When the hexagonal BHf5Sn3 (21-30) surface in No. 193 is calculated with DFT-r2SCAN, the work function is 4.41 eV.